First-principles data

[GGA-PBEsol] VMoSiGe [Pmm2]: resistivity at 300 K = 24.9 μΩ cm